{"compound": "monoclinic IrSbS", "space_group": "P2₁/c", "method": "DFT (r2SCAN)", "mean distance d_avg of the 4 nearest atoms from the S site [Å]": 2.469}